First-principles data

formula & case & method & remark & segregation energy relative to the equivalent site in bulk NiSi (negative if bound), most stable site [eV] \\
\hline
S substituting for Ni at the (111) twin boundary in MnP-type NiSi & 0.88 solute atoms per nm² & r2SCAN & not checked against measurements & -1.69 \\